Calculations on *HCO → *CO + *H on C54-TiSi2(111) (Si-terminated) with rev-vdW-DF2 (remark: not checked against measurements) yield a reaction energy with each species adsorbed separately of -0.15 eV. With DFT-PBEsol, we obtain for wz-ZnO ((0001) epitaxial film, in-plane biaxial strain -2%) (remark: not checked against measurements) an open-circuit LA velocity along c, v_L^D of 6.77 km s⁻¹. With r2SCAN+rVV10 on rescaled r2SCAN geometries, we obtain for a neutral V vacancy in VSi2 in P6222 (removed V referred to the pure element) (remark: not checked against measurements) a formation enthalpy of 3.36 eV. With HSE06-D3(BJ)//r2SCAN+rVV10, we obtain for the reaction O-[C4H12NSi]* + Mo(NMe2)4 → O-Mo(NMe2)3* + [C4H12NSi]NMe2 (Mo(NMe2)4 = tetrakis(dimethylamido)molybdenum) at a full inhibitor layer of bis(dimethylamino)dimethylsilane (bound by SiMe2(NMe2)2 + H* → SiC4H12N* + C2H7N; 1.8 per nm²) on amorphous Al2O3 with 7.2 OH per nm² (1.11 nm² cell) (remark: not checked against measurements; an unconfirmed saddle; its electronic state is in doubt; one patch of a glass that a learned potential made; the slab has a lower form) a ΔE‡ relative to the separated reactants of 2.17 eV and a barrier height measured from the adsorbed state of 2.85 eV.